Compound & Symmetry & Case & Functional & Remark & Electron affinity (EA) [eV] \\
\hline
(001)-oriented orthorhombic ScAsSe surface & Pnma & 9.0 Å film & r2SCAN+D3(BJ)-ATM & - & 4.51 \\
InAl2PSb2 & P3m1 & (11-20) surface, 6.4 Å film & HISS & doubtful: this k-mesh is coarse for a metal & 4.64 \\
RbAuSeS2 & C2/c & (010) surface, 12.4 Å film & sX-LDA & - & 2.81 \\
(11-20)-oriented rhombohedral CsO3Cl surface & R3m & 9.5 Å film & DFT (LDA) & - & 1.34 \\
Cs2TlSb & Imm2 & (010) surface, 9.4 Å film & WC & - & 1.67 \\
(001)-oriented monoclinic RbHgBr3 surface & C2/m & 10.2 Å film & DFT (PBEsol) & - & 3.88 \\
BaO & - & (10-10) film, about 8 Å thick, with Sr for the outermost Ba & rev-vdW-DF2 & - & 2.00 \\
ZnB2C8N8 & - & sheet & HSEsol & - & 3.99 \\
(100)-oriented tetragonal ordered In0.2Ga0.4Al0.4P surface & I-4m2 & 7.8 Å film & hybrid DFT (HSE06) & - & 3.98 \\
(100)-oriented tetragonal ScZrTaO6 surface & P42nm & 9.6 Å film & r2SCAN+D3(BJ) & - & 3.95 \\
(11-20)-oriented rhombohedral CuGeAsS surface & R3m & 3.8 Å film & hybrid DFT (HSE06) & - & 3.97 \\
trigonal InGeS3 & P-31m & sheet, 1 layer & MS0 & - & 4.22 \\
Hf2Pt2S3Se5 & - & sheet & HISS & doubtful & 4.67 \\
Si7C & I-42m & (100) surface, 12.9 Å film & hybrid DFT (HSE06) & - & 4.58 \\
(11-20)-oriented trigonal Y2SSeH2 surface & P-3m1 & 9.4 Å film & DFT (r2SCAN) & - & 2.73 \\
NaCuF3 & Pnma & (001) surface, 8.1 Å film & r2SCAN+D4 & - & 5.39 \\
(100)-oriented orthorhombic Rb2AgNbS4 surface & Fddd & 5.8 Å film & DFT (r2SCAN) & - & 3.47 \\
(11-20)-oriented trigonal ordered Mg0.5Cd0.5S0.75Te0.25 surface & P3m1 & 10.5 Å film & DFT (r2SCAN) & - & 3.58 \\
Sr2CaI6 & - & neutral Sr vacancy (V_Sr) in a sheet, 45-atom cell & HISS & - & 6.31 \\
K2PbSSe & P21/m & (010) surface, 8.6 Å film & DFT (PBEsol) & - & 1.70 \\
(001)-oriented orthorhombic KLiO surface & Cmce & 12.8 Å film & WC & - & 1.79 \\
(100)-oriented monoclinic RbMgMnCl6 surface & C2 & 13.0 Å film & r2SCAN+rVV10 & - & 6.34 \\
(101)-oriented tetragonal GdNbO4 surface & I41/a & 4.7 Å film & hybrid DFT (HSE06) & - & 1.24 \\
(11-20)-oriented rhombohedral ordered ZnSe0.6Te0.4 surface & R3m & 8.2 Å film & BLYP & - & 3.55 \\